hybrid DFT (HSE06) run on MgO₈Si₂Zn₃ [C2], point defect Mg_Zn⁰ (site 1 of 2), 28-atom cell finished: calculated largest eigenvalue gap in the neighborhood of the Fermi level = 5.169 eV, calculated electronic gap between occupied and empty levels = 5.169 eV